Calculated properties

Calculations on tetragonal zinc aluminum tin nitride ZnAl3SnN5 (I-4, tetragonal) with r2SCAN yield a rigidity modulus of 101 GPa and a Young's modulus E of 255 GPa.
Calculations on tetragonal Ni-Pd-Be compound Ni2Pd3Be3 (P4/mmm, tetragonal) with r2SCAN yield a rigidity modulus of 84 GPa and a Young's modulus E of 219 GPa.
With PBEsol, we obtain for hexagonal lithium hafnium nitride Li2HfN2 (P63/mmc, hexagonal) a rigidity modulus of 62 GPa and a Young's modulus E of 161 GPa.
With r2SCAN+rVV10, we obtain for RbSc13Ti6S32 (P-1) a rigidity modulus of 26 GPa and a Young's modulus E of 63 GPa.
Calculations on monoclinic rubidium vanadium oxide RbV4O10 (P21/m, monoclinic) with r2SCAN yield a rigidity modulus of 18 GPa and a Young's modulus E of 45 GPa.
Calculations on α-IrSn4 with r2SCAN yield a rigidity modulus of 48 GPa and a Young's modulus E of 123 GPa.
With r2SCAN, we obtain for A15 Mo3Ge a rigidity modulus of 127 GPa and a Young's modulus E of 327 GPa.
Calculations on L12 VCo3 with r2SCAN yield a rigidity modulus of 114 GPa and a Young's modulus E of 293 GPa.